Within DFT-LDA, silicon tetrafluoride (space group C2/c) (remark: doubtful: it includes the strain energy of another functional's geometry) is found to have a formation energy per atom of -3.28 eV atom⁻¹.

YB12 (space group Fm-3m) was studied in r2SCAN meta-GGA, where its formation energy per atom equals -0.26 eV atom⁻¹.

CaLaAuSSe$_2$ (space group Cmcm) was studied in GAM, where its formation energy per atom equals -1.16 eV atom⁻¹.

Within revTPSS, Ag6GeSO8 (space group I41/amd) (remark: doubtful: it includes the strain energy of another functional's geometry) is found to have a formation energy per atom of -0.66 eV atom⁻¹.

CaCrMnP$_2$ (calcium chromium manganese phosphide) (space group I-4m2) was studied in r2SCAN meta-GGA (remark: doubtful: it relaxed to a cell whose proportions differ from the given one's by over 8%), where its formation energy per atom equals -0.77 eV atom⁻¹.

V5Si (space group Cmmm) was studied in PET-MAD-S 1.6 (machine-learned potential), where its formation energy per atom equals -0.27 eV atom⁻¹.

B$_2$AsBi (space group R3m) was studied in r2SCAN meta-GGA, where its formation energy per atom equals 0.47 eV atom⁻¹.

Within HSE06 hybrid DFT, RbKCdO$_2$ (rubidium potassium cadmium oxide) (space group I4mm) is found to have a formation energy per atom of -1.05 eV atom⁻¹.